bare W(110) surface, methoxo(methyl)bis(methylcyclopentadienyl)hafnium adsorbed on a full inhibitor layer of aniline (bound by aniline → C6H6N* + ½ H2; 2.7 per nm²), lateral cell area: 1.48 nm²
functional: transition-state theory on optB88-vdW//r²SCAN+rVV10
remark: not checked against measurements; with estimated vibrations
Arrhenius activation energy of molecular desorption (250 °C): 1.07 eV
log10 of the rate constant of molecular desorption in s⁻¹ (150 °C): 6.0
log10 of the rate constant of molecular desorption in s⁻¹ (250 °C): 8.5
log10 of the rate constant of molecular desorption in s⁻¹ (350 °C): 10.1